Computed values

Task: estimate the r²SCAN result for orthorhombic ordered BaGe0.5Si0.5N2 (space group No. 36).
Answer: E_form -1.02 eV per atom

Task: estimate the r²SCAN result for monoclinic Ni18ZnGa11Al6 (space group No. 6).
Answer: E_form -0.47 eV per atom

Q: What does r2SCAN+U give for tetragonal FeSc4V3O16 (space group No. 115)?
A: The E_form is -2.81 eV per atom.

Q: What does r2SCAN+U+rVV10 give for orthorhombic LuCuO3 (space group No. 63)?
A: The E_form is -2.14 eV per atom.

Task: estimate the r2SCAN+rVV10 result for tetragonal BaSr2La3Te6 (space group No. 115).
Answer: E_form -1.91 eV per atom

Q: What does r²SCAN give for cubic SiB3O6 (space group No. 205)?
A: The E_form is -2.53 eV per atom.

Q: What does r²SCAN give for cubic Co2GaGe (space group No. 225)?
A: The E_form is -0.06 eV per atom.

Q: What does r²SCAN give for hexagonal Sc3Mo2Si3 (space group No. 193)?
A: The E_form is -0.70 eV per atom.

Task: estimate the r²SCAN result for VAl (space group P4/mmm).
Answer: E_form -0.30 eV per atom

Task: estimate the r²SCAN result for RbBa2Sr2Ca2H5S4 (space group Ccce).
Answer: E_form -1.48 eV per atom

Q: What does r2SCAN+rVV10 give for Hf3Zr3O10Se2 (space group Pc)?
A: The E_form is -3.43 eV per atom.

Task: estimate the r²SCAN result for orthorhombic MgSc2ZrO6 (space group No. 73).
Answer: E_form -3.61 eV per atom

Q: What does r²SCAN give for Rh (space group R3m)?
A: The E_form is 0.09 eV per atom.

Q: What does r2SCAN+rVV10 give for monoclinic K5As4 (space group No. 4)?
A: The E_form is -0.49 eV per atom.
Measurements on K5As4 (C2/m) find a formation enthalpy of -452.7 kJ/mol (298 K).

Task: estimate the HSE result for triclinic Ir2SiO5 (space group No. 2).
Answer: E_form -1.28 eV per atom

Q: What does r2SCAN+rVV10 give for rhombohedral ordered Sn0.125Ge0.75Si0.125 (space group No. 160)?
A: The E_form is 0.05 eV per atom.